Computed values

BiMn2Na3O6 [C2/m]
functional: PBEsol+DMFT
maximum long-time d-shell magnetic moment in the paramagnetic phase: 3.909 Bohr magnetons
instantaneous d-shell moment (maximum over sites): 3.982 Bohr magnetons